First-principles data

Q: What does DFT (PBEsol) give for marcasite FeS₂ (space group Pnnm) (15 GPa)?
A: The longest distance from Fe to its first shell of neighbours is 2.163 Å and the change in volume is -7.027 %.